Simulation summary

| crystal | system | theory | remark | shift in C 1s binding energy from that of C bonded to 3 H and N in tris(dimethylamido)cyclopentadienylzirconium vapour [eV] | initial-state part of the C 1s shift (relative to C bonded to 3 H and N in gaseous ZrCp(NMe2)3) [eV] | screening contribution to the C 1s CLS vs. C bonded to 3 H and N in gas-phase cyclopentadienyl tris(dimethylamido)zirconium [eV] |
|---|---|---|---|---|---|---|
| fluorinated monoclinic HfO2(-111), with 18.3 F per nm² | C atom (bonded to 3 H and N; one of 6 alike) of intact adsorbed ZrCp(NMe2)3, coverage 0.76 per nm² | r2SCAN ΔSCF on r2SCAN+rVV10 geometries | not checked against measurements; the surface is metastable, as it has a lower form; partly dissociated, with a bond stretched by over 18%; a bond of the surface opens | 1.40 | 2.31 | -0.91 |